DFT results

r2SCAN+rVV10 run on wurtzite MgO with 3 Be for Mg in 16 formula units, one quasi-random cell, stress-free (remark: not checked against measurements; the wurtzite cell's phonons weren't tested) finished: energy relative to the rock-salt phase = 59.9 meV per formula unit